Calculated properties

| Crystal | Case | Method | Remark | Quadrupole coupling C_Q of ¹⁷O [MHz] | Field-gradient asymmetry η |
|---|---|---|---|---|---|
| a-InGaZnO4 at a low density of 4.75 g/cm³ | O atom (neighbours Ga at 1.84 Å (which has 3 O), In at 2.14 Å (5 O), In at 2.17 Å (5 O); 2.83 Å from the defect) at interstitial H (charge -1; as H on metal; nearest metals Ga at 1.6 Å, Zn at 2.1 Å, Ga at 3.2 Å, Zn at 3.4 Å and In at 3.7 Å) | r²SCAN | such values missed their lab check; a learned potential made the glass; usually not the lowest form at this charge; the sign means little, as η is near 1 | 4.21 | 0.83 |